Simulation summary

tantalum niobium carbide Ta6NbC7 in R-3m by DFT (PBEsol) -> formation energy from the elements -0.67 eV/atom
BeCl2 in P-3m1, sheet, 2 layers by HSE06@PBE -> calculated smallest valence-to-conduction band gap at the same k-point 7.690 eV
hafnium titanium selenide HfTi4Se10 in P-3m1 by SCAN -> DOS within ~0.4 eV of E_F 0.227 states/eV per atom
CoAgAl2 intermetallic in P4/mmm, (110) face, 4.0 Å thick film by PET-OMat-S (machine-learned potential) -> surface energy γ 1.40 J m⁻²
potassium zinc cadmium oxide K4ZnCd3O6 in P1 by DFT (PBEsol) -> ρ_calc 4.490 g/cm³, average distance from each atom to its closest neighbor 2.235 Å, a-axis lattice constant 6.295 Å, lattice parameter b 6.529 Å, unit-cell edge length c 6.587 Å, mean Cd–neighbor distance (4 nearest neighbors) 2.201 Å
AsO8PSc2 in I-4m2 by DFT (PBE) -> transverse acoustic velocity v_T in polycrystalline form 4.203 km/s, θ_D from the mean sound velocity 620.7 K
C3GeSi4 in P-43m by PET-OMat-S (machine-learned potential) -> bulk modulus K 155 GPa
NiFe intermetallic in R-3m, (11-20) face, 7.4 Å thick film by DFT (PBE) -> net magnetization 1.70 Bohr magnetons per atom
PtSe3TeZr in P3m1, neutral Zr-on-Pt antisite defect, 24-atom host supercell, chemical potentials taken from the elemental phases by MACE-MPA-0 (machine-learned potential) (remark: doubtful: it includes the strain energy of another functional's geometry) -> defect formation enthalpy ΔH_f -1.05 eV
MgO6SnSrZr in I-4 by MACE-MPA-0 (machine-learned potential) -> ω_max(Γ) of the simulation cell 770.0 cm^-1
cubic Laves phase SrPd2 in Fd-3m, Co substituting for Pd, 1 in 16 by MACE-MPA-0 (machine-learned potential) -> substitutional energy 1.31 eV
AsHg2I(11-20) surface in R3m, 9.0 Å thick film by DFT (PBEsol) -> EA 3.92 eV
beta-tin(II) fluoride by DFT (PBEsol) -> formation energy from the elements -2.26 eV/atom [lab value: SnF2 (monoclinic, C2/c): formation enthalpy -649 kJ/mol]
TiNiSi2 in P4/mmm, neutral Ni vacancy, 32-atom cell by DFT-LDA -> DOS within ~0.4 eV of E_F 0.461 states/eV per atom
zinc metastannate (ZnSnO3) in C2/m by DFT-LDA -> formation energy from the elements -1.88 eV/atom
scandium monosulfide (ScS), slab model of the (110) surface, t ≈ 9 Å, outermost Sc atoms replaced with Pb by DFT-LDA -> DOS within ~0.2 eV of E_F 0.386 states/eV per atom